NiSi (MnP-type), (111) twin boundary, Mn on Ni site, one solute per 1.14 nm² of GB, occupying the Ni site that is most compressed
functional: r2SCAN
remark: not checked against measurements
segregation energy from a substitutional site in bulk NiSi (negative if bound): 0.19 eV